{"formula": "Ba₂GaO₆Ta", "sg": "Fm3̄m, no. 225", "xc": "r2SCAN", "ρ_calc [g/cm3]": 7.876, "average nearest-neighbour interatomic distance [Å]": 2.173, "a-axis lattice constant [Å]": 8.062, "⟨d⟩ from the Ta site to its 6 NNs [Å]": 2.000}
{"formula": "ordered Si₀.₂₅Ge₀.₇₅O₂", "sg": "P4̄, no. 81", "case": "(001) biaxial strain, ε = +1.2%", "xc": "r2SCAN", "lowest optical-branch frequency at the BZ center (negative for an imaginary mode) [cm^-1]": 40.27}
{"formula": "NaIrS2", "sg": "R-3m", "xc": "evGW@r²SCAN", "calculated direct band gap [eV]": 2.271}
{"formula": "Cl₄GaIn₂Na", "sg": "P2/m, no. 10", "xc": "MACE-MPA-0 (machine-learned potential)", "remark": "without LO-TO splitting", "highest Γ-point phonon frequency [cm^-1]": 145}
{"formula": "CsRbHgO2", "sg": "I4mm", "xc": "SevenNet-l3i5+D3(BJ) (machine-learned potential)", "bulk modulus [GPa]": 24}
{"formula": "FeSc₅Te₆", "sg": "P3̄1m, no. 162", "xc": "rev-vdW-DF2", "DOS within ~0.4 eV of EF [states/eV per atom]": 0.782, "spin polarization near EF [%]": -23.77, "largest atomic spin magnetic moment [μB]": 2.549}
{"formula": "Ti3Si5", "sg": "P-62m", "xc": "PBEsol", "electrical resistivity at 300 K [micro-ohm cm]": 77.9}
{"formula": "GeRh₂Zn", "sg": "P4/mmm, no. 123", "xc": "SCAN", "cell volume per atom [Å³/atom]": 13.4}
{"formula": "CdHgSe₅Zn₃", "sg": "Imm2, no. 44", "xc": "HSE06", "calculated direct band gap [eV]": 1.450}
{"formula": "Cs₂MgPbSe₄", "sg": "I4̄2m, no. 121", "xc": "r2SCAN", "average electron effective mass [mₑ]": 1.42}
{"formula": "SnGe4", "sg": "Imma", "case": "+1.2% biaxial strain in the (100) plane", "xc": "HSE06", "strain energy [meV atom⁻¹]": 3.314, "average of the two in-plane principal stresses (tension taken as positive) [GPa]": 1.673}
{"formula": "Cl₆Cs₂KY", "sg": "Fm3̄m, no. 225", "xc": "TPSS", "cell volume per atom [Å³/atom]": 37.0}
{"formula": "Sc2RuZn2", "sg": "I4/mmm", "xc": "r2SCAN", "ΔHf [eV per atom]": -0.48}
{"formula": "I₂Sr₂Te", "sg": "R3̄m, no. 166", "xc": "rVV10", "elastic stiffness c13 [GPa]": 12.79, "elastic stiffness c33 [GPa]": 26.02, "elastic stiffness c44 [GPa]": 9.36, "Poisson's ratio (Voigt–Reuss–Hill average)": 0.281}
{"formula": "AsGa₅PSb₃", "sg": "R3m, no. 160", "case": "uniaxial [112̄0] strain of +1.5%", "xc": "r2SCAN", "lattice constant c [Å]": 51.10, "ρ_calc [g/cm3]": 5.223, "average nearest-neighbour interatomic distance [Å]": 2.506, "min. Ga–1NN distance [Å]": 2.361, "largest Ga–ligand distance in the first coordination shell [Å]": 2.662, "strain averaged over the two transverse directions [%]": -0.377}
{"formula": "AgZnZr₂", "sg": "P4/mmm, no. 123", "xc": "HSE06", "cell volume per atom [Å³/atom]": 19.3}